{"compound": "La₅NiZn₄", "space_group": "P4/mmm", "method": "DFT-r2SCAN", "calculated bandgap [eV]": 0.00}
{"compound": "KTlGeO4", "space_group": "P21/m", "method": "DFT-HSE06", "calculated bandgap [eV]": 2.65}
{"compound": "Dy₃HfRb₃S₈", "space_group": "R3̄m", "method": "r²SCAN+rVV10", "closest Hf–S contact distance [Å]": 2.58, "closest Dy–S contact distance [Å]": 2.72, "closest Rb–S contact distance [Å]": 3.29}
{"compound": "MgScMoO4", "space_group": "Imma", "method": "DFT-HSE06", "maximum magnitude of the atomic-sphere moment μ(Mo) [μB]": 1.64}
{"compound": "Ag₂La₂Mg₁₅", "space_group": "R3̄m", "method": "DFT-r2SCAN", "absorption cross section per unit volume of a small sphere in water from 400 to 700 nm [μm²/μm³]": 15, "absorption cross section per unit volume of a small sphere in water from 700 to 1350 nm [μm²/μm³]": 3.9}
{"compound": "BFe₂Rh₆", "space_group": "Fm3̄m", "method": "DFT-r2SCAN", "absorption cross section per unit volume of a small sphere in water from 400 to 700 nm [μm²/μm³]": 11, "absorption cross section per unit volume of a small sphere in water from 700 to 1350 nm [μm²/μm³]": 3.1}
{"compound": "MnPt₄", "space_group": "C2/m", "method": "DFT-r2SCAN", "orbital-resolved DOS at EF for Mn 3d (eV⁻¹ per Mn atom)": 0.22, "orbital-resolved DOS at EF for Pt 5d (eV⁻¹ per Pt atom)": 0.87}
{"compound": "Y5MgAu4", "space_group": "P4/mmm", "method": "DFT-r2SCAN", "reflectance (λ = 450 nm) [%]": 39, "reflectance (λ = 550 nm) [%]": 43, "reflectance (λ = 633 nm) [%]": 52, "reflectance (λ = 650 nm) [%]": 54}
{"compound": "Ba₅Bi₂Si", "space_group": "Pnma", "method": "r²SCAN+rVV10", "6p orbital population per Bi atom (occupied states)": 4.9, "DOS-weighted average of E − E_VBM over occupied Bi 6p states [eV]": -1.10}
{"compound": "CaI₅K₂Rb", "space_group": "Immm", "method": "r²SCAN+rVV10", "closest Ca–I contact distance [Å]": 2.93, "closest K–I contact distance [Å]": 3.44, "closest Rb–I contact distance [Å]": 4.23}
{"compound": "Al₂MnTe₄", "space_group": "Pnma", "method": "r²SCAN+rVV10", "E_form [eV/atom]": -0.53}
{"compound": "BaCuBiAs", "space_group": "P4/nmm", "method": "r²SCAN+rVV10", "closest Cu–As contact distance [Å]": 2.50, "shortest Bi–Bi distance [Å]": 3.10, "closest Ba–As contact distance [Å]": 3.39}